Computed values

1. triclinic C16H22Br6F2As2Sn (No. 2): rVV10 bulk modulus B 11 GPa
2. LiLa2AuO2Se2 (P-4m2): MACE-MPA-0+D3(BJ) (machine-learned potential) bulk modulus B 71 GPa
3. rhombohedral MgPb3S2Se2 (No. 160): PET-MAD-S 1.6 (machine-learned potential) bulk modulus B 56 GPa
4. tetragonal AlFeNi2C (No. 123): PBEsol bulk modulus B 217 GPa